Compound  Symmetry  Functional  Result
Co2GaGe  Fm-3m  LDA  density of states within about 0.2 eV of the Fermi level 0.675 states/eV per atom; mean Fermi velocity 3.000 10⁵ m/s; spin polarisation near the Fermi level -2.21 %; largest spin moment on one atom 0.433 μB
ErTl3  Pm-3m  r²SCAN+SOC  net magnetic moment 0.0 μB/atom